compound & space group & theory & remark & V/N [Å³ per atom] \\
\hline
Ti2RhS4 & C2/m & PET-MAD-S 1.6 (machine-learned potential) & - & 16.5 \\
VCo2B4 & Immm & hybrid DFT (HSE06) & - & 7.5 \\
Mg4Cd2Y3Ag3 & Imm2 & SevenNet-0 (machine-learned potential) & - & 22.4 \\
Pd₅PtPb₁₄ & I4mm & DFT (PBEsol) & - & 24.6 \\
LuNbO₄ & C2/m & DFT (r2SCAN) & - & 14.8 \\
RuPdAs & F4̄3m & DFT (PBEsol) & - & 15.5 \\
CdSn₂Se₂S & I4/mmm & rev-vdW-DF2 & - & 25.4 \\
TiCoAgAl & P4mm & EAM (force field) & doubtful: it relaxed to a cell whose proportions differ from the given one's by over 8% & 15.7 \\
Ta₄Pt₅Zn & P4/mmm & DFT (PBEsol) & - & 15.5 \\
NiTeS₂ & R3̄m & DFT (PBEsol) & - & 19.1 \\
Pb₃SSeTe & C2/m & hybrid DFT (HSE06) & - & 30.1 \\
Li₄IrO₄ & I4/m & DFT (r2SCAN) & not the ground state & 10.4 \\